{"formula": "NH4Fe(HAsO4)2", "sg": "P-1", "xc": "r²SCAN+U", "NN H–O separation [Å]": 1.00, "NN N–H separation [Å]": 1.02, "NN As–O separation [Å]": 1.66, "NN Fe–O separation [Å]": 1.96}
{"formula": "Cu2MnAl Heusler alloy", "xc": "DFT (r2SCAN)", "NN Cu–Al separation [Å]": 2.56, "NN Cu–Mn separation [Å]": 2.56}